In2Ga3Al2N7 (space group Cm) was studied in r²SCAN+D3(BJ), where its calculated widest gap near the Fermi level equals 1.613 eV and its calculated gap between filled and empty levels equals 1.613 eV.